Simulation summary

When Ca₃AuZn₂ in P4/mmm, no. 123 is calculated with r²SCAN, the Ca 3d PDOS at E_F (states/eV/Ca atom) is 0.63, the Au 5d PDOS at E_F (states/eV/Au atom) is 0.045 and the Zn 3d PDOS at E_F (states/eV/Zn atom) is 0.006.
We ran r²SCAN on Sc₄CCl₆ in Pbam, no. 55 and found that its Sc 3d PDOS at E_F (states/eV/Sc atom) is 0.89, its C 2p PDOS at E_F (states/eV/C atom) is 0.031 and its Cl 3p PDOS at E_F (states/eV/Cl atom) is 0.037.
When Ba₃YbTa₂O₉ in P3̄m1, no. 164 is calculated with r²SCAN, the Ba 5d PDOS at E_F (states/eV/Ba atom) is 0.009, the Yb 5d PDOS at E_F (states/eV/Yb atom) is 0.014, the Yb 4f PDOS at E_F (states/eV/Yb atom) is 3.31, the Ta 5d PDOS at E_F (states/eV/Ta atom) is 0.055 and the O 2p PDOS at E_F (states/eV/O atom) is 0.006.
We ran r²SCAN on AgZnAl in P3m1, no. 156 and found that its Ag 4d PDOS at E_F (states/eV/Ag atom) is 0.051, its Zn 3d PDOS at E_F (states/eV/Zn atom) is 0.008 and its Al 3p PDOS at E_F (states/eV/Al atom) is 0.28.
When PtAu₅ in C2/m, no. 12 is calculated with r²SCAN, the Pt 5d PDOS at E_F (states/eV/Pt atom) is 0.46 and the Au 5d PDOS at E_F (states/eV/Au atom) is 0.099.
We ran r²SCAN+rVV10 on La₅RuBi₂ in Pnma, no. 62 and found that its La 5d PDOS at E_F (states/eV/La atom) is 0.98, its La 4f PDOS at E_F (states/eV/La atom) is 0.098, its Ru 4d PDOS at E_F (states/eV/Ru atom) is 0.34, its Bi 6s PDOS at E_F (states/eV/Bi atom) is 0.008 and its Bi 6p PDOS at E_F (states/eV/Bi atom) is 0.15.
We ran r²SCAN on Ru₅Al₆Ge in Immm, no. 71 and found that its Ru 4d PDOS at E_F (states/eV/Ru atom) is 0.25, its Al 3p PDOS at E_F (states/eV/Al atom) is 0.076, its Ge 4s PDOS at E_F (states/eV/Ge atom) is 0.038 and its Ge 4p PDOS at E_F (states/eV/Ge atom) is 0.29.
We ran r²SCAN+rVV10 on Y₈SnAs₃Te₄ in R3̄m, no. 166 and found that its Te 5p PDOS at E_F (states/eV/Te atom) is 0.079.